Simulation summary

Ru4Pt (P63/mmc), Au substituting for Pt, 25% Au; OFR2; DOS within ~0.4 eV of EF: 0.943 states/eV per atom
(110)-oriented Sc2IrCo surface (Fm-3m, cubic), 11.1 Å thick film; r²SCAN; surface energy γ: 1.96 J/m^2
MnFeCo2Ni4 (P4/mmm, tetragonal), Ir incorporated on the Co sublattice (next to 4 Mn and 8 Ni), substitution level 1/8; PBEsol (remark: doubtful); net μ_spin per cell: 42.17 Bohr magnetons
(001)-oriented NiPS surface (P2_1/c, monoclinic), 10.9 Å thick film; r²SCAN+rVV10; work function φ: 5.19 eV
TaNbVO6 (Cm); PBEsol; maximum site-projected spin moment: 1.955 Bohr magnetons; ΔE_mix vs. C2/m Ta2VO6 and C2/m Nb2VO6: -1.985 meV atom⁻¹
NiSbAs (Pmn2_1, orthorhombic); PBEsol (remark: without LO-TO splitting); highest-frequency Γ mode without LO–TO splitting: 268 1/cm
CdSbO2F (P2_1/m, monoclinic); LDA; hole effective mass (harmonic mean over directions): 0.790 mₑ
marshite (CuI), (110) face, 10.5 Å thick film; PBEsol; ionization potential (IP): 4.63 eV [measured: CuI (F-43m): ionisation energy 5.2 eV]
WMo9 (P4/mmm); HSE06 (remark: doubtful: it includes the strain energy of another functional's geometry); heat of formation: 0.01 eV/atom
(001)-oriented NiCu8 surface (I4/mmm, tetragonal), 7.1 Å thick film; AM05; work function φ: 4.38 eV
LaNiGe3 (I4mm, tetragonal); LDA; DOS within ~0.4 eV of EF: 0.281 states/eV per atom
MgV2O6 (C2/m, monoclinic), Zn incorporated on the vanadium sublattice, substitution level 1/6; LDA+U (remark: doubtful: the run may have ended in a false, metastable or unconverged electronic or spin state); net μ_spin per cell: 1 Bohr magnetons; maximum site-projected spin moment: 0.500 Bohr magnetons
K2BaThS4 (P2/m, monoclinic), neutral Kr at an interstitial site, 32-atom cell, μi = μi(pure element); r²SCAN+rVV10; formation energy: 1.95 eV
NbRh2Al (P4/mmm, tetragonal); PBEsol; bulk modulus B0: 229 GPa
(11-20)-oriented K4BeP2 surface (R-3m, rhombohedral), 13.8 Å thick film; HSEsol; electron affinity: 1.86 eV
HfFeRhAl, (110) thin film, approximately 9 Å thick, with Ga on the outermost Al sites; r²SCAN; total magnetic moment per atom: 0.24 Bohr magnetons per atom
HoH3O3 (P6_3/m, hexagonal); HSE03 (remark: doubtful: the cells may be in different spin or electronic states, so their differences needn't come from the stated change); calculated band-gap energy: 5.03 eV
LaGa2Ge2 (P-3m1), neutral Ge interstitial, 30-atom cell, from the pure elements; PBEsol; formation energy: 0.53 eV
B7N4P3 (Imm2, orthorhombic); GFN1-xTB (tight binding); Hill shear modulus: 207.6 GPa; VRH Young's modulus: 490.6 GPa; ν (Hill average): 0.181; empirically estimated Vickers hardness: 31.35 GPa
(10-10)-oriented YZr2N3 surface (P-3m1, trigonal), 14.2 Å thick film; r²SCAN; DOS within ~0.2 eV of EF: 0.339 states/eV per atom
TaMo2N3 (P-31m), (10-10) surface, 4.3 Å film; HSE06; calculated band-gap energy: 0.00 eV
GaS2 (P-1, triclinic); HSE06+D3; calculated minimum direct band gap: 2.160 eV; hole effective mass (harmonic mean over directions): 2.637 mₑ
Co4Al3Ge (Pmmm, orthorhombic), neutral missing Co atom (next to 6 Al, 6 Co and 2 Ge), 32-site supercell; HSEsol; DOS within ~0.4 eV of EF: 0.262 states/eV per atom; DOS spin polarization near EF: 10.26 %; net μ_spin per cell: 10.08 Bohr magnetons; maximum site-projected spin moment: 1.026 Bohr magnetons
LaFe2 (Fd-3m, cubic); PBEsol; unit-cell parameter a: 7.285 angstrom